{"compound": "K2PbIn2O6", "space_group": "C2/m, #12", "method": "r²SCAN", "cell volume per atom [Å³/atom]": 16.1}
{"compound": "Y2V2O7", "space_group": "Fd-3m", "method": "r²SCAN+U", "E_f [eV atom⁻¹]": -3.21}
{"compound": "ilmenite-type NiMnO3", "space_group": "R-3, #148", "method": "r²SCAN+U", "ρ_calc [g/cc]": 5.67, "energy relative to competing phases [meV per atom]": -43}
{"compound": "Y2HfO5", "space_group": "Cmcm", "method": "r²SCAN", "incompressibility [GPa]": 153}
{"compound": "La3FeInS7", "space_group": "P63", "method": "r²SCAN", "shear modulus [GPa]": 25, "Young's modulus (Y) [GPa]": 65}
{"compound": "ScCo3B2", "space_group": "P6/mmm", "system": "no spin", "method": "r²SCAN", "ρ_calc [g/cc]": 6.72, "cohesive energy [eV atom⁻¹]": 5.55, "DOS(EF) [per eV per atom]": 0.513}
{"compound": "MnFeAl12", "space_group": "Amm2", "method": "r²SCAN+DMFT at 600 K with a fixed double counting", "proportion of states on the magnetic ions at the poorer edge of the DMFT band gap, defined as 0 if the gap is absent or set by a broad band [%]": 0.00}
{"compound": "Ti5Si4", "space_group": "P41212", "system": "(111) surface", "method": "r²SCAN", "γ_surf [J m-2]": 2.23}
{"compound": "TiAg3", "space_group": "P4/nmm, #129", "method": "r²SCAN", "magnetic moment per atom [μ_B/atom]": 0.00}
{"compound": "MnFe4Ge6(10-1) slab", "space_group": "C2, #5", "method": "r²SCAN", "work function Φ [eV]": 4.55}
{"compound": "CuInSeS", "space_group": "I212121, #24", "method": "HSE", "magnetic moment per atom [μ_B/atom]": 0.00}
{"compound": "LiBeAsO4", "space_group": "I-4, #82", "method": "HSE", "calculated Eg^dir [eV]": 6.89}